{"formula": "Ni2Ga", "sg": "#194", "xc": "r²SCAN", "mean atomic volume [A^3/atom]": 11.4}
{"formula": "LaPt2SnSi", "sg": "P4/nmm", "xc": "r²SCAN", "mean atomic volume [A^3/atom]": 20.3}
{"formula": "Zr2AgIn", "sg": "I4/mmm", "xc": "r²SCAN", "mean atomic volume [A^3/atom]": 21.1}
{"formula": "LaBi", "sg": "#123", "case": "treated as non-magnetic", "xc": "r²SCAN", "mean atomic volume [A^3/atom]": 32.4}